formula	system	theory	remark	result
substitutional Mg at the Hf site in an amorphous HfO2 stack between TiN(001) electrodes with 5.2 extra O/nm²	3.1 Å from the electrode's outer plane at interface 1, in the amorphous HfO2, at a site bonded to 1 N + 7 O, 8.6×10¹³ per cm²	DFT-r2SCAN	one site in one model	number of electrons the electrode gains from the defect, from Bader analysis -0.70; minimum bond length at the Mg atom (Mg–O bond) 1.91 angstrom; net atomic charge of Mg from Bader analysis 1.77 e
interstitial N in a stack of amorphous Al2O3 between Mo(110) electrodes	1.3 Å from the electrode's outer plane at interface 1, 8.9×10¹³ per cm²	DFT-PBEsol	one site in one model	number of electrons the electrode gains from the defect, from Bader analysis -0.91; net atomic charge of N from Bader analysis -1.88 e
O vacancy in TaN(001)/m-HfO2(001)/TaN(001)	1.9 Å from the electrode's outer plane at interface 2, at a site bonded to 2 Hf + 1 Ta, 7.5×10¹³ per cm²	LAK	one site in one model; includes another atom's leaving its site; unstable Bader basins	number of electrons the electrode gains from the defect, from Bader analysis 0.96
F_O in orthorhombic Hf0.5Zr0.5O2 between TiN(111) electrodes with 5.6 extra O per nm²	7.1 Å from the electrode's outer plane at interface 1, in the orthorhombic Hf0.5Zr0.5O2, at a site bonded to 2 Hf + 1 Zr, 6.3×10¹³ per cm²	LAK	one site in one model	number of electrons the electrode gains from the defect, from Bader analysis 0.01; net atomic charge of F from Bader analysis -0.82 e